Simulation summary

interstitial H in amorphous In-Ga oxide (In:Ga = 1:1) by DD-PBE0 (remark: a learned potential made the glass; not checked against measurements; in r2SCAN it would probably ionise first at some sites) → SD over sites of the lowest one-hop barrier, H moving among the metal atoms, q = -1 0.28 eV
aqueous conversion of [Hf(CHO2)(OH)3(H2O)2] (distorted octahedral, singlet, ligand bound by 1 carboxyl O) to [Hf(CHO2)(OH)3(H2O)] (octahedral, singlet, ligand bound by 2 carboxyl O), balanced by liquid water; ligand, in any protonation state: formate by ωB97M-V/SMD//B3LYP-D4 with no outer waters (remark: not checked against measurements) → change in standard Gibbs free energy at 25 °C 11.2 kJ/mol
Ti(NMe2)4 adsorbed on amorphous InGaZnO4 with 6.9 OH per nm², coverage 0.86 per nm², intact by r²SCAN+rVV10 (remark: one small patch, and a learned potential made the glass; the surface is metastable, as it has a lower form) → net atoms-in-molecules (Bader) charge on the adsorbate 0.15 e, shift in the local vacuum level above the surface upon adsorption -0.48 eV
amorphous mixed oxide of indium, gallium and zinc in the atomic proportions 5:1:6, Zn atom (neighbours O at 1.94, 1.96, 1.98 and 2.06 Å; nearest metal Zn at 2.92 Å; 2.43 Å from the defect) at interstitial H (charge +1; as a hydroxyl; nearest metals Zn at 2.4 Å, Zn at 2.5 Å, In at 2.5 Å, Zn at 2.5 Å and Ga at 2.6 Å) by r²SCAN ΔSCF (remark: not checked against measurements; a learned potential made the glass; without the cell's charged background, about 0.2 eV higher per unit of positive charge) → zinc 2p core-level binding energy minus its mean value in the film without defects 0.40 eV
amorphous Si3N4 with 4.3 NH2 and 4.3 NH per 100 Å² of surface, Mo(CO)6 adsorbed on a full inhibitor layer of butyltrihydroxysilane (bound by Si(nBu)(OH)3 + NH2* → SiC4H11O3* + NH3; 3.4 per nm²), 1.16 nm² supercell by HSE06-D3(BJ)//r²SCAN+rVV10 (remark: not checked against measurements; one patch of a glass that a learned potential made; the slab has a lower form) → E_ads of the molecule (negative = bound) -0.53 eV
unfunctionalized Cu2O(111), ordered monolayer of the thiol C8H18S (R-SH → RS* + H*, R = octyl, H* on a surface anion), 3.23 molecules/nm², 1 per cell by BEEF-vdW on rev-vdW-DF2 geometries (remark: not checked against measurements; a non-stoichiometric surface may be more stable; includes a rearrangement of the surface) → energy change per molecule on reaction of the gas with the uncoated surface (negative if energy is released) -2.04 eV
ZB GaAs, O–vacancy defect pair (O(As)–v(Ga)), charge -1, spin 1/2, about Cs symmetry, nucleus: As with 3 Ga at 2.43 to 2.47 Å, with the most spin, mean of 2 alike by PBEsol on HSE06 geometries → C_Q(⁷⁵As) 34.4 MHz, spin density integrated over the atom's Voronoi cell 0.189 electrons
the reaction Al(CH3)2F* → Al(CH3)2* + F* on Al/Co-terminated CoAl(110) by rev-vdW-DF2 (remark: this method puts whole depositions too far uphill) → reaction energy relative to isolated adsorbed species, without coadsorbate interactions 0.43 eV
clean Ru(0001), reaction [C2H3O2]* + Ru(chd)(CO)3 → [C2H3O2]Ru(chd)(CO)2* + CO (Ru(chd)(CO)3 = tricarbonyl(1,3-cyclohexadiene)ruthenium) at a full inhibitor layer of acetic acid (bound by AcOH → C2H3O2* + ½ H2; 7.6 per nm²), less one molecule per cell,, 1.57 nm² supercell by rev-vdW-DF2//r²SCAN+rVV10 (remark: not checked against measurements) → energy change of reaction from isolated reactants to adsorbed products 1.48 eV, ΔE_rxn (separated reactants → separated products) 1.62 eV
an O vacancy with added 2 F near the interface of amorphous Al2O3 on amorphous In3GaZn2O8, 5.2 Å into the amorphous Al2O3 from interface 1 by HSE06 hybrid DFT (remark: one site in one model; a nearby site is lower; a lower state of another sort isn't counted; a lower structure may be missing; not checked against measurements) → total binding energy with respect to 2 isolated F atoms (positive = stable), Fermi level at the a-In3GaZn2O8 valence band edge 4.84 eV, total energy gain from adding 2 free F atoms, with the Fermi level in the middle of the gap of amorphous In3GaZn2O8 7.10 eV, energy required to remove 2 F as free atoms, with E_F at the CBM of amorphous In3GaZn2O8 9.36 eV
Cu [Fm-3m, cubic], V on Cu's site at the coherent twin boundary on (111) by PBEsol on r²SCAN geometries (remark: not checked against measurements) → segregation energy at the site closest to the fault plane (negative = bound) 0.038 eV, ΔE_seg (most favorable site near the fault, negative = segregation favored) -0.006 eV
SiO2 on 4H-SiC(11-20), Si atom (bonded to 4 O at 1.58 to 1.66 Å; 1.7 Å into the amorphous SiO2 from the interface) in a stack by HSE06 hybrid DFT (remark: one small model of the interface) → Si IAO charge (ground state) 1.80 e